Calculated properties

Task: estimate the r2SCAN + SOC result for Fe2NiPd6 (Fmmm).
Answer: local orbital moment on Fe for spin quantisation along the a axis 0.054 Bohr magnetons and Fe orbital moment for magnetization along the c axis 0.053 Bohr magnetons

Q: What does HSE06 give for the (Vac<sub>N</sub>–C<sub>N</sub>) defect complex in hexagonal BN?
A: The association energy for Fermi level at the valence band maximum (positive = bound) is 0.20 eV and the association energy for Fermi level at the conduction band minimum (positive = bound) is -0.51 eV.

Q: What does GW (G₀W₀@HSE06) give for AgCuHgGeTe4 (I-4)?
A: The theoretical band-gap energy is 0.32 eV.

Q: What does r2SCAN with HSE06 band edges give for Fe<sub>Hf</sub> in Hf<sub>2</sub>ON<sub>2</sub> (I4/mmm)?
A: The (−1/−2) CTL below the CBM is 0.22 eV.

Q: What does HSE06 give for Sr<sub>3</sub>PaO<sub>6</sub> (R-3)?
A: The largest sphere-integrated O moment magnitude is 0.22 Bohr magnetons.

Q: What does r2SCAN + SOC give for hole carriers in Cs<sub>2</sub>UO<sub>2</sub>Br<sub>4</sub> (P2<sub>1</sub>/c) (remark: The holes are so heavy that they may hop rather than move in bands, which the calculation assumes)?
A: The largest ratio of power factor to scattering time at 600 K is 2.9 ×10¹⁰ W/(m K² s).

Task: estimate the r2SCAN result for Mg<sub>2</sub>RhIrO<sub>6</sub> (R3).
Answer: u<sub>rms</sub>,∥c(O, 298 K) 0.077 Å and O RMS displacement ⊥ c at 298 K 0.069 Å

Q: What does r2SCAN give for LaCu2F8 (C2)?
A: The net spin moment is 0.27 μB per atom.

Task: estimate the r2SCAN result for Vac<sub>Si</sub> (q = 0) in SiC (P6<sub>3</sub>mc) (site 2b at 1/3 2/3 0.88, Si-rich).
Answer: energy of formation with atoms fixed at their unrelaxed positions 8.37 eV and total moment difference (final − initial) 0.0 Bohr magnetons

Q: What does r2SCAN + SOC give for Mn<sub>4</sub>AuGeN<sub>2</sub> (P-6m2)?
A: The local orbital moment on Au for spin quantisation along the a axis is 0.016 Bohr magnetons, the local orbital moment on N for spin quantisation along the a axis is -0.001 Bohr magnetons and the orbital moment μ<sub>L</sub> of N with magnetisation parallel to [120] is 0.002 Bohr magnetons.

Task: estimate the r2SCAN result for the 197Au Mössbauer resonance in Ba<sub>2</sub>AuGe (P2<sub>1</sub>/m).
Answer: Au Mössbauer ΔE<sub>Q</sub> 4.86 mm/s, principal component of the electric field gradient at the gold site 41.3 ×10²¹ V/m² and EFG asymmetry parameter η at the Au site 0.83

Q: What does r2SCAN give for the 197Au Mössbauer resonance in Sr<sub>5</sub>AuZn<sub>4</sub> (P4/mmm)?
A: The Au Mössbauer ΔE<sub>Q</sub> is -0.61 mm/s, the principal component of the electric field gradient at the gold site is -5.79 ×10²¹ V/m² and the EFG asymmetry parameter η at the Au site is 0.00.

Q: What does r2SCAN give for the 197Au Mössbauer resonance in EuAu<sub>2</sub>Ge<sub>2</sub> (I4/mmm)?
A: The Au Mössbauer ΔE<sub>Q</sub> is -0.54 mm/s, the principal component of the electric field gradient at the gold site is -5.11 ×10²¹ V/m² and the EFG asymmetry parameter η at the Au site is 0.01.

Task: estimate the HSE06 + SOC result for hole carriers in α-PbO<sub>2</sub> (Pbcn).
Answer: Seebeck coefficient (1e+18 cm⁻³ doping, 300 K) 502 μV/K, Seebeck coefficient (1e+19 cm⁻³ doping, 300 K) 425 μV/K, Seebeck coefficient (1e+20 cm⁻³ doping, 300 K) 238 μV/K and Seebeck coefficient (1e+21 cm⁻³ doping, 300 K) 96 μV/K

Q: What does r2SCAN give for Vac<sub>Pd</sub> (q = 0) in pentlandite-type Co<sub>8</sub>PdS<sub>8</sub> (Pd-rich) (remark: ends as Co on Pd's site beside a vacancy of Co)?
A: The total moment difference (final − initial) is 0.1 Bohr magnetons.

Task: estimate the r2SCAN result for Ta<sub>3</sub>V<sub>2</sub>B<sub>6</sub> (Cmmm).
Answer: minimum unscreened plasma energy over polarizations 4.37 eV